When SrCaO2 (I41/amd) (+3% uniaxial strain along [110], other dimensions held) is calculated with rigid-ion Morse (force field), the strain-induced change in total energy is 6.143 meV atom⁻¹ and the uniaxial stress (+ tensile, − compressive) is 4.170 GPa.